DFT results

A Ga atom (bonded to 4 O; 3.81 Å from the defect) at interstitial H (charge -1; as a hydroxyl; nearest metals Ga at 2.3 Å, In at 2.6 Å, Zn at 3.0 Å, Ga at 3.1 Å and In at 3.1 Å) in a-InGaZnO4 at a low density of 4.75 g/cm³ was studied in LAK on r2SCAN geometries (remark: such values missed their lab check; a learned potential made the glass; metals trap two of the electrons, and in HSE06 such forms are almost never as stable as charge +1), where its ⁷¹Ga C_Q equals 15.0 MHz.